1. the reaction SiCl(CH3)2* → SiClCH3* + CH3* on W(110): harmonic transition-state theory on r²SCAN+rVV10//rev-vdW-DF2 (remark: the same calculation in rev-vdW-DF2 missed its lab check on barriers; further bonds break past the saddle) log10 of the rate constant of the forward reaction in s⁻¹ at 200 °C 7.3, log10 of the rate constant of the forward reaction in s⁻¹ at 300 °C 8.3, log10 of the rate constant of the forward reaction in s⁻¹ at 400 °C 9.0, log10 of the reverse rate coefficient in s⁻¹ per surface site at 300 °C, for unit coverages of the reacting species 5.7
2. breakdown of MoO(OH)Cl2 already adsorbed on molybdenum (111) into MoOCl2* and OH*: harmonic transition-state theory on rev-vdW-DF2 (remark: this method missed its lab check on barriers) log10 of the rate constant of the forward reaction in s⁻¹ at 200 °C 8.7, log10 of the rate constant of the forward reaction in s⁻¹ at 300 °C 9.5, log10 of the rate constant of the forward reaction in s⁻¹ at 400 °C 10.1, log10 of the reverse rate coefficient in s⁻¹ per surface site at 300 °C, for unit coverages of the reacting species 8.1
3. decomposition of chemisorbed or physisorbed CHCC to surface-bound CCC and H on Ni/Si-terminated NiSi(111): harmonic transition-state theory on RPBE//rev-vdW-DF2 log10 of the rate constant of the forward reaction in s⁻¹ at 200 °C -4.7, log10 of the rate constant of the forward reaction in s⁻¹ at 300 °C -1.5, log10 of the rate constant of the forward reaction in s⁻¹ at 400 °C 0.8, log10 of the reverse rate coefficient in s⁻¹ per surface site at 300 °C, for unit coverages of the reacting species 3.5
4. surface reaction SiClCH3* → SiCH3* + Cl* on the Si-terminated IrSi(011) surface (axes b < a < c): harmonic transition-state theory on optB88-vdW//rev-vdW-DF2 (remark: the same calculation in rev-vdW-DF2 missed its lab check on barriers) log10 of the rate constant of the forward reaction in s⁻¹ at 200 °C 9.8, log10 of the rate constant of the forward reaction in s⁻¹ at 300 °C 10.4, log10 of the rate constant of the forward reaction in s⁻¹ at 400 °C 10.8, log10 of the reverse rate coefficient in s⁻¹ per surface site at 300 °C, for unit coverages of the reacting species 10.2
5. the reaction Ir(C2H4)* → Ir* + C2H4* on Ir(211): harmonic transition-state theory on optB88-vdW//rev-vdW-DF2 (remark: the same calculation in rev-vdW-DF2 missed its lab check on barriers) log10 of the rate constant of the forward reaction in s⁻¹ at 200 °C 5.2, log10 of the rate constant of the forward reaction in s⁻¹ at 300 °C 6.5, log10 of the rate constant of the forward reaction in s⁻¹ at 400 °C 7.3, log10 of the reverse rate coefficient in s⁻¹ per surface site at 300 °C, for unit coverages of the reacting species 7.3
6. H transfer from adsorbed cyclo[CH2CH2CH2CHCH2CH2CHCH] to the Ru(0001) surface to form adsorbed cod, cod: 1,5-cyclooctadiene: harmonic transition-state theory on optB88-vdW//rev-vdW-DF2 (remark: the same calculation in rev-vdW-DF2 missed its lab check on barriers) log10 of the rate constant of the forward reaction in s⁻¹ at 200 °C 7.9, log10 of the rate constant of the forward reaction in s⁻¹ at 300 °C 8.9, log10 of the rate constant of the forward reaction in s⁻¹ at 400 °C 9.5, log10 of the reverse rate coefficient in s⁻¹ per surface site at 300 °C, for unit coverages of the reacting species 5.9
7. reaction PF2(a) → PF(a) + F(a) on RhSi(011) in the MnP structure with Si termination (axes b < a < c): harmonic transition-state theory on RPBE//rev-vdW-DF2 log10 of the rate constant of the forward reaction in s⁻¹ at 200 °C 9.3, log10 of the rate constant of the forward reaction in s⁻¹ at 300 °C 9.9, log10 of the rate constant of the forward reaction in s⁻¹ at 400 °C 10.3, log10 of the reverse rate coefficient in s⁻¹ per surface site at 300 °C, for unit coverages of the reacting species -0.4
8. reaction Ti(CH3CH(CH3)O)4* + H* → Ti(CH3CH(CH3)O)3* + CH3CH(CH3)OH* on Si-terminated C49-TiSi2(021) (axes a < c < b): harmonic transition-state theory on RPBE//rev-vdW-DF2 (remark: the saddle is only one stage's, and another may be higher; a lower path, on which other bonds change too, may exist; DFT didn't follow the whole path) log10(kf/s⁻¹) at 200 °C, per site at unit coverages -7.4, log10(kf/s⁻¹) at 300 °C, per site at unit coverages -3.7, log10(kf/s⁻¹) at 400 °C, per site at unit coverages -1.1, log10 of the reverse rate coefficient in s⁻¹ per surface site at 300 °C, for unit coverages of the reacting species -1.6
9. surface step CH2CH(CH2)O* + O* → CH2CH(CH)O* + OH* on the (211) face of rhodium: harmonic transition-state theory on RPBE//rev-vdW-DF2 log10(kf/s⁻¹) at 200 °C, per site at unit coverages 0.2, log10(kf/s⁻¹) at 300 °C, per site at unit coverages 2.4, log10(kf/s⁻¹) at 400 °C, per site at unit coverages 4.0, log10 of the reverse rate coefficient in s⁻¹ per surface site at 300 °C, for unit coverages of the reacting species 1.3
10. the reaction SiBrN(CH3)2* → SiN(CH3)2* + Br* on Si-terminated hexagonal MoSi2(10-11): harmonic transition-state theory on rev-vdW-DF2 (remark: this method missed its lab check on barriers) log10 of the rate constant of the forward reaction in s⁻¹ at 200 °C 8.0, log10 of the rate constant of the forward reaction in s⁻¹ at 300 °C 8.9, log10 of the rate constant of the forward reaction in s⁻¹ at 400 °C 9.5
11. breakdown of CH3C(C)NC already adsorbed on nickel (111) into CH3CC* and CN*: harmonic transition-state theory on RPBE//rev-vdW-DF2 log10 of the rate constant of the forward reaction in s⁻¹ at 200 °C 0.3, log10 of the rate constant of the forward reaction in s⁻¹ at 300 °C 2.6, log10 of the rate constant of the forward reaction in s⁻¹ at 400 °C 4.2, log10 of the reverse rate coefficient in s⁻¹ per surface site at 300 °C, for unit coverages of the reacting species 4.6
12. the reaction Al(C2H5)2* → Al(C2H5)* + C2H5* on Al/Co-terminated CoAl(110): harmonic transition-state theory on rev-vdW-DF2 (remark: this method missed its lab check on barriers) log10 of the rate constant of the forward reaction in s⁻¹ at 200 °C 12.4, log10 of the rate constant of the forward reaction in s⁻¹ at 300 °C 12.4, log10 of the rate constant of the forward reaction in s⁻¹ at 400 °C 12.4, log10 of the reverse rate coefficient in s⁻¹ per surface site at 300 °C, for unit coverages of the reacting species 8.1